cluster of 5 Ir atoms on Si(111) with each top Si atom bonded to one CH3, lowest-energy structure found, unreacted with the surface by r2SCAN+rVV10 (remark: this method missed its lab check; may include a change of the surface itself; an atom lies within the surface; a much lower form counts as reacted only by a slightly stretched bond; includes the cost of raising sunken adatoms to the surface; rests on an intact structure that is metastable against reacting with the surface) => −E_form per atom of the adsorbed cluster, relative to isolated adatoms (positive = stable) -1.77 eV, adatom detachment energy (one atom, final state an isolated adatom) -0.77 eV
4-atom Nb cluster on the bare MgO(100) surface, lowest-energy structure found, unreacted with the surface by rev-vdW-DF2 (remark: the same calculation in r2SCAN+rVV10 missed its lab check) => −E_form per atom of the adsorbed cluster, relative to isolated adatoms (positive = stable) 3.05 eV, adatom detachment energy (one atom, final state an isolated adatom) 4.87 eV, E_form per atom (vs. bulk metal) 2.64 eV, energy to split into supported clusters of 2 and 2 atoms 3.51 eV
supported Ni_3 cluster on θ-TaN(0001) terminated by a complete NH layer at the next N positions, lowest-energy structure found, unreacted with the surface by r2SCAN+rVV10 (remark: this method missed its lab check; rests on an intact structure that is metastable against reacting with the surface; the program warned about an electronic state; the slab's magnetism may be an artefact; an idealized termination) => −E_form per atom of the adsorbed cluster, relative to isolated adatoms (positive = stable) 0.52 eV, E_form per atom (vs. bulk metal) 1.68 eV, Eb = (E_slab + n E_atom − E_cluster/slab)/n 3.16 eV
Bi_2 supported on β-Si3N4 (10-10) with 4.5 NH2 per nm² and 4.5 NH per nm², lowest-energy structure found, unreacted with the surface by rev-vdW-DF2 (remark: the same calculation in r2SCAN+rVV10 missed its lab check; may include a change of the surface itself) => −E_form per atom of the adsorbed cluster, relative to isolated adatoms (positive = stable) 1.50 eV, adatom detachment energy (one atom, final state an isolated adatom) 3.01 eV, Eb = (E_slab + n E_atom − E_cluster/slab)/n 1.84 eV
a 2-atom Nb cluster on a free monolayer of MoS2, with one top S in 16 missing, lowest form found, unreacted with the surface by r2SCAN+rVV10 (remark: this method missed its lab check; each separated part has a vacancy of its own; rests on an intact structure that is metastable against reacting with the surface; the flat form isn't level) => −E_form per atom of the adsorbed cluster, relative to isolated adatoms (positive = stable) -0.54 eV, adatom detachment energy (one atom, final state an isolated adatom) -1.08 eV
magnesium cluster (n = 4) on a monolayer MoTe2 support, lowest-energy structure found, unreacted with the surface by DFT-PBEsol (remark: the same calculation in r2SCAN+rVV10 missed its lab check) => −E_form per atom of the adsorbed cluster, relative to isolated adatoms (positive = stable) 0.40 eV, E_form per atom (vs. bulk metal) 0.93 eV, Eb = (E_slab + n E_atom − E_cluster/slab)/n 0.78 eV, energy to split into supported clusters of 2 and 2 atoms 0.83 eV
clean m-ZrO2(-111) surface with an adsorbed Co_4 cluster, lowest-energy structure found, unreacted with the surface by DFT-PBEsol (remark: the same calculation in r2SCAN+rVV10 missed its lab check; rests on an intact structure that is metastable against reacting with the surface) => −E_form per atom of the adsorbed cluster, relative to isolated adatoms (positive = stable) 1.64 eV, adatom detachment energy (one atom, final state an isolated adatom) 2.17 eV
a 4-atom Bi cluster on bare Ge(100), with buckled dimers (p(2×2)), lowest form found, unreacted with the surface by r2SCAN+rVV10 (remark: this method missed its lab check; may include a change of the surface itself) => −E_form per atom of the adsorbed cluster, relative to isolated adatoms (positive = stable) 0.58 eV, adatom detachment energy (one atom, final state an isolated adatom) 1.05 eV
6-atom Co cluster on the bare GaN(10-10) surface, lowest-energy structure found, unreacted with the surface by HSE06+D3(BJ)//r2SCAN+rVV10 (remark: the same calculation in r2SCAN+rVV10 missed its lab check; the intact adatom is only metastable) => −E_form per atom of the adsorbed cluster, relative to isolated adatoms (positive = stable) 0.43 eV
3-atom Nb cluster on the bare ZrN(100) surface, lowest-energy structure found, unreacted with the surface by r2SCAN+rVV10 (remark: this method missed its lab check) => −E_form per atom of the adsorbed cluster, relative to isolated adatoms (positive = stable) 1.09 eV, adatom detachment energy (one atom, final state an isolated adatom) 1.36 eV, E_form per atom (vs. bulk metal) 1.80 eV, Eb = (E_slab + n E_atom − E_cluster/slab)/n 4.96 eV
cluster of 5 antimony atoms on an octahedrally coordinated (1T) SnS2 monolayer, lowest-energy structure found, unreacted with the surface by rev-vdW-DF2 (remark: the same calculation in r2SCAN+rVV10 missed its lab check) => −E_form per atom of the adsorbed cluster, relative to isolated adatoms (positive = stable) 1.06 eV, adatom detachment energy (one atom, final state an isolated adatom) 1.09 eV, Eb = (E_slab + n E_atom − E_cluster/slab)/n 2.56 eV, energy to split into supported clusters of 3 and 2 atoms 1.74 eV
a 4-atom Zn cluster on α-cristobalite SiO2(101) with 4.9 single silanols per nm², lowest form found, unreacted with the surface by r2SCAN+rVV10 (remark: this method missed its lab check) => −E_form per atom of the adsorbed cluster, relative to isolated adatoms (positive = stable) 0.34 eV, adatom detachment energy (one atom, final state an isolated adatom) 0.87 eV, E_form per atom (vs. bulk metal) 1.19 eV, Eb = (E_slab + n E_atom − E_cluster/slab)/n 0.50 eV, energy to split into supported clusters of 2 and 2 atoms 1.07 eV
4-atom Mg cluster on the bare RuO2(110) surface, lowest-energy structure found, unreacted with the surface by RPBE (remark: the same calculation in r2SCAN+rVV10 missed its lab check; rests on an intact structure that is metastable against reacting with the surface; the slab's magnetism may be an artefact) => −E_form per atom of the adsorbed cluster, relative to isolated adatoms (positive = stable) -0.02 eV, adatom detachment energy (one atom, final state an isolated adatom) 0.09 eV, E_form per atom (vs. bulk metal) -1.16 eV, Eb = (E_slab + n E_atom − E_cluster/slab)/n 2.49 eV, energy to split into supported clusters of 2 and 2 atoms -0.29 eV
tantalum cluster (n = 4) on a monolayer WS2 support, lowest-energy structure found, unreacted with the surface by HSE06+D3(BJ)//r2SCAN+rVV10 (remark: the same calculation in r2SCAN+rVV10 missed its lab check; the intact adatom is only metastable; rests on an intact structure that is metastable against reacting with the surface; the program warned about an electronic state) => −E_form per atom of the adsorbed cluster, relative to isolated adatoms (positive = stable) 2.80 eV